CaCu₆As₂ (P4/mmm); AM05 (remark: doubtful: it includes the strain energy of another functional's geometry); formation energy: -0.24 eV per atom
NiCo₄Ge₂ (R3̄m), under biaxial strain of +1.5% in the (0001) plane; AM05; calculated band gap: 0.00 eV
ZrNiGa (P63/mmc); OFR2; formation energy: -0.60 eV per atom
Sc₄Pd₃In (R3̄m); PET-OMat-S (machine-learned potential); elastic constant C44: 20.62 GPa; Poisson's ratio (Hill average): 0.374; longitudinal speed of sound in a polycrystal: 4.464 km/s; transverse speed of sound in a polycrystal: 2.003 km/s; elastic Debye temperature: 250.6 K
Na₃TeF (Pm3̄m), under biaxial strain of +0.5% in the (001) plane; LMBJ (remark: doubtful); hole mass (harmonic mean over directions): 1.148 m_e
ordered Ba₀.₅Sr₀.₅NbO₃ (Imm2), with the lattice vectors of BaSrTi₂O₆; GGA-PBEsol; density of states within about 0.2 eV of the Fermi level: 0.210 states/eV per atom
Ba₃SSe₂ (Immm); HSE06; formation energy: -2.29 eV per atom
Sc3GeN (Pm-3m); WC; density of states within about 0.2 eV of the Fermi level: 0.592 states/eV per atom